Computed values

formula, case, theory, remark, ground-state q_Bader(Hf) [e], "final-state Bader charge of Hf, including the core-hole charge [e]"
bare monoclinic HfO2(001), "surface Hf atom (bonded to 4 O and H; 0.9 Å below the adsorbate-free surface's top heavy atom) beside intact adsorbed B2H6, coverage 0.95 per nm²", r2SCAN on r2SCAN+rVV10 geometries, "the surface is metastable, as it has a lower form; at best metastable, as a reacted form is lower; a bond of the surface opens", 2.50, 2.63